formula; system; theory; remark; standard deviation of the full EPR spectrum due to In, Ga and H hyperfine splittings [mT]; square root of the second central moment of the full EPR spectrum due to In, Ga and H hyperfine interactions without the nucleus contributing most [mT]; effective fraction of the ~170-atom cell over which the spin is delocalised (participation ratio)
amorphous InGaZnO4; "O vacancy (charge +1; the missing O was bonded to 1 In, 1 Ga and 1 Zn; nearest metals Ga at 1.7 Å, Zn at 2.1 Å, In at 2.2 Å, Zn at 2.8 Å and Zn at 3.0 Å)"; LAK on r2SCAN geometries; "not checked against measurements; a learned potential made the glass; this form is never the stable one in HSE06"; 72.8; 27.5; 0.047